First-principles data

Formula  System  Method  Remark  Theoretical change in the band gap from the dopants' lattice strain alone [eV]
Si (Fd-3m) doped with 0.781 at.% substitutional Sb (3.9×10²⁰ cm⁻³)  periodic array of neutral dopants, at the undoped r2SCAN lattice  DFT-r2SCAN  not checked against measurements  0.006
GaAs (F-43m) with O on 6.25% of the As sites (1.4×10²¹ cm⁻³)  periodic array of neutral dopants, at the undoped r2SCAN lattice  DFT-r2SCAN  not checked against measurements  0.220
N-doped Si (Fd-3m, 3.12 at.% substitutional N, 1.5×10²¹ cm⁻³)  periodic array of neutral dopants, at the undoped r2SCAN lattice, site symmetry 3m  DFT-r2SCAN  not checked against measurements; another form is close in energy, and other methods may prefer it  -0.048
GaAs (F-43m) with Ge on 3.7% of the Ga sites (8.1×10²⁰ cm⁻³)  periodic array of neutral dopants, at the undoped r2SCAN lattice  DFT-r2SCAN  not checked against measurements  -0.052
Si (Fd-3m) doped with 0.781 at.% substitutional Ga (3.9×10²⁰ cm⁻³)  periodic array of neutral dopants, at the undoped r2SCAN lattice  DFT-r2SCAN  not checked against measurements  0.002